Computed values

1. orthorhombic AuCuS [Cmcm]: r2SCAN electron effective mass 0.31 m_e
2. BaSbS2F [P-1]: r²SCAN+rVV10 electron effective mass 0.58 m_e